First-principles data

Task: estimate the vdW-DF3-opt2 result for CdGaAlSeS₂Te (space group P1, no. 1).
Answer: calculated direct gap Eg,dir 1.462 eV